Mg$_{2}$Cd$_{2}$ZnTe$_{5}$ (space group R3m, rhombohedral), [0001], [1$\bar{1}$00] shear strain component = +1.12%; PBEsol; energy relative to the unstrained cell 0.150 meV/atom; shear stress 0.131 GPa
Zr$_{2}$N$_{2}$O (space group I4/mmm, tetragonal), biaxially strained by +0.8% in the (001) plane; SevenNet-l3i5 (machine-learned potential); energy relative to the unstrained cell 1.126 meV/atom; mean in-plane stress, positive in tension 1.233 GPa
weberite-type La3TaO7 (space group Cmcm), +1% uniaxial strain along [100], other dimensions held; r2SCAN+D3(BJ)+SOC; energy relative to the unstrained cell 1.225 meV/atom; uniaxial stress, positive in tension 2.624 GPa
BaTiNb2O8 (space group P-3m1), +3% uniaxial strain along [11-20]; rev-vdW-DF2; energy relative to the unstrained cell 3.746 meV/atom; uniaxial stress, positive in tension 2.423 GPa
Y2ScInN4 (space group P4/mmm), -0.5% biaxial strain in the (001) plane; PBEsol; energy relative to the unstrained cell 0.866 meV/atom; mean in-plane stress, positive in tension -1.933 GPa
monoclinic copper germanium sulfide, biaxially strained by -1.5% in the (001) plane; r2SCAN; energy relative to the unstrained cell 4.453 meV/atom; mean in-plane stress, positive in tension -2.643 GPa
Si$_{2}$SnGe (space group Cc, monoclinic), -2% strain applied along the [001] axis; MS-PBEl; energy relative to the unstrained cell 4.267 meV/atom; uniaxial stress, positive in tension -2.667 GPa
NaYSeTe (space group I2$_{1}$2$_{1}$2$_{1}$, orthorhombic), biaxially strained by -1.6% in the (001) plane; PBEsol (remark: doubtful: it relaxed to a cell whose proportions differ from the given one's by over 8%); energy relative to the unstrained cell 3.588 meV/atom; mean in-plane stress, positive in tension -1.067 GPa
C (carbon) (space group Fd$\bar{3}$m, cubic), biaxially strained by +1.2% in the (110) plane; LDA; energy relative to the unstrained cell 5.934 meV/atom; mean in-plane stress, positive in tension 14.87 GPa
ScAl$_{3}$N$_{4}$ (space group R3m, rhombohedral), biaxially strained by +1.5% in the (0001) plane; PBEsol; energy relative to the unstrained cell 6.227 meV/atom; mean in-plane stress, positive in tension 5.705 GPa
palmierite-type strontium orthovanadate, biaxially strained by -1.5% in the (10$\bar{1}$0) plane; PBEsol; energy relative to the unstrained cell 3.634 meV/atom; mean in-plane stress, positive in tension -2.869 GPa
LuBrI$_{2}$ (space group P2$_{1}$/m, monoclinic), biaxially strained by +1.5% in the (010) plane; r2SCAN+D3(BJ); energy relative to the unstrained cell 0.979 meV/atom; mean in-plane stress, positive in tension 0.267 GPa
RuO2 (space group P42/mnm), +3% biaxial strain in the (110) plane, other dimensions held; GFN1-xTB (tight binding); energy relative to the unstrained cell 22.82 meV/atom; mean in-plane stress, positive in tension 10.47 GPa
HgCd$_{4}$SeTe$_{4}$ (space group R3m, rhombohedral), +1.5% biaxial strain in (0001), no Poisson relaxation; LDA; energy relative to the unstrained cell 4.715 meV/atom; mean in-plane stress, positive in tension 1.509 GPa
CdGaSbTe (space group R3m, rhombohedral), +2.25% biaxial strain in (0001), no Poisson relaxation; optB88-vdW; energy relative to the unstrained cell 9.073 meV/atom; mean in-plane stress, positive in tension 1.768 GPa
2H-cuprous aluminate, -3% strain applied along the [1$\bar{1}$00] axis; LDA; energy relative to the unstrained cell 8.460 meV/atom; uniaxial stress, positive in tension -9.166 GPa